{"formula": "polar o-phase (Pca21) Hf0.5Zr0.5O2 (001) layer between two grounded Si-terminated CoSi2 (001) contacts", "case": "6 cation planes thick, ordered alloy, fluorite-type CoSi2 strained to fit the film, abrupt single-domain model, polarization counted from cubic fluorite, at the interface that the polarization points away from", "xc": "r2SCAN+rVV10", "remark": "not checked against measurements; the electrode is strained by up to 5.1%", "density of atomic contacts across the interface between film-side Hf and electrode-side Si [per nm²]": 11.4, "minimum distance between Hf in the film and Si in the electrode [Å]": 3.21, "average Hf–Si contact length (Hf in the film, Si in the electrode) [Å]": 3.32}